- Ti5Ge (Cmmm), (010) surface, 19.1 Å film: LDA+SOC surface formation energy 2.20 J/m^2